Crystal, Space group, Case, Theory, Remark, Result
"silicon (001) (clean, 2x1 reconstruction)", -, "band of the antisymmetric deformation of SiH3 bonded to Ge (2 modes per cell) at the reacting site after the step SiH4(g) → SiH3* + H* (at neighbouring atoms of two dimers in one row (bare Si and bare Ge)), 2.4 nm² cell", r²SCAN+rVV10, the product may have lower forms, ω_harm (intensity-weighted mean) 937 cm-1; harmonic vibrational frequency upon H-to-D isotopic substitution 672 cm-1
quartz (SiO2), P3221, "Al_Si-As_Si complex, charge 0, C1 symmetry, local vibrational mode: the only one, mostly of atoms other than the defect's Al, in a phonon gap", r²SCAN, "its lab check passed, but had no case like this", vibrational frequency in the harmonic approximation 991 cm-1